First-principles data

Hf(NMe2)4 on the clean Ni(111) surface, molecular adsorption, coverage 1.20 nm⁻²; vdW-DF2; min. d(Hf–Ni), adsorbate Hf to surface Ni 2.92 Å
the aqueous cleavage of the Si-N bond of Si(OH)3-NHBH2 (a cluster model of SiBN) by HF2⁻, 3 further explicit waters, etchant at 1 mol/L, associative path; ωB97M-V/SMD//B3LYP-D4 (remark: this method missed its lab check; the change with temperature is unreliable; ωB97M-V's Si-N barriers are far below those from measured etch rates); overall free-energy barrier ΔG‡ (80 °C, largest climb from the reactants or any earlier minimum) 74.4 kJ/mol; log10 k (Eyring, per bond, k in s⁻¹, 80 °C, 1 M etchant) 1.9
non-crystalline In–Ga–Zn oxide with [In]:[Ga]:[Zn] = 1:2:1, O atom (bonded to 1 In and 3 Ga at 1.84 to 2.39 Å), defect-free, melt-quenched sample 3; r2SCAN with semicore states (remark: such values missed their lab check; a learned potential made the glass); ¹⁷O quadrupole coupling C_Q (eQV_zz/h) 3.05 MHz
substitutional N at the O site in a-InGaZnO with In:Ga:Zn = 2:1:3, O site, original bond lengths 1.78 Å (Ga), 1.88 Å (Zn), 1.97 Å (Zn); DD-PBE0 (remark: a learned potential made the glass; not checked against measurements, and a related check on crystals missed; a single hole may be bound too weakly; one site in one model); correlation energy U including structural relaxation 0.36 eV
B2H6 adsorbed on bare CoSi2(111), ending in a Si-Co-Si trilayer, coverage 0.91 per nm², intact; r2SCAN+rVV10 (remark: at best metastable, as a reacted form is lower in r2SCAN+rVV10); adsorption-induced deformation energy of the surface 0.00 eV; deformation energy of the adsorbate 0.00 eV; interaction energy of adsorbate and substrate frozen in their adsorbed geometries -0.24 eV; dispersion component of the adsorption energy from the nonlocal correlation functional -0.17 eV
4H-SiC (space group P6₃mc) in which Sn replaces 6.25% of the C atoms (3.0×10²¹ cm⁻³), neutral dopant in a periodic supercell, hexagonal site with 4 Si neighbors, undoped r2SCAN lattice parameters, 3m site symmetry, without SOC; LAK on r2SCAN geometries (remark: not checked against measurements; another form is close in energy, and other methods may prefer it; the doped cell is a semimetal; the conduction band edge is ill-defined); E(lowest split CBM level, doped) − E_CBM(undoped) -3.092 eV; spectral weight of the lowest sublevel of the split CBM 9 %; shift with doping of the next-to-lowest level of the split conduction band minimum (CBM) -0.268 eV; spectral weight of the second-lowest sublevel of the split CBM 35 %; energy change from undoped to doped crystal for the third-lowest sublevel of the conduction band minimum 0.420 eV; spectral weight of the third-lowest level into which the conduction band edge splits 43 %
orthorhombic Nb5Ga13 (Cmmm), DFT-r2SCAN optimised structure, c0 < a0 < b0; r2SCAN+SOC; average Fermi velocity 4.56 ×10⁵ m/s
non-crystalline In–Ga–Zn oxide with [In]:[Ga]:[Zn] = 5:1:6, Zn atom (bonded to 3 O and 1 H; to 4 O without the defect; 1.88 Å from the defect) at an O vacancy holding one H (charge -1; as H on metal; the missing O was bonded to 1 In, 1 Ga and 1 Zn; nearest metals Ga at 1.8 Å, Zn at 2.1 Å, In at 2.7 Å, In at 3.0 Å and Zn at 3.0 Å); r2SCAN (remark: such values missed their lab check; a learned potential made the glass; it may ionize in a larger cell; metals trap two of the electrons, and in HSE06 such forms are almost never as stable as charge +1; includes a lasting rearrangement of the glass); ⁶⁷Zn quadrupole coupling C_Q (eQV_zz/h) 24.9 MHz; EFG asymmetry parameter η 0.11